compound, space group, system, method, result
trigonal TiTa3Si2C6, P3m1, -, r2SCAN, formation energy from the elements -0.14 eV per atom
orthorhombic SO3 (sulfur(VI) oxide), Cmcm, -, TASK, computed Eg (direct) 5.339 eV
rhombohedral CaSnO3 (calcium metastannate), R-3, +1.5% shear strain between [0001] and [1-100], r2SCAN, E(ε) − E(0) 0.574 meV/atom; τ 0.906 GPa
Mg2Be3SSe4, R3m, -, evGW@r²SCAN, computed band-gap energy 4.14 eV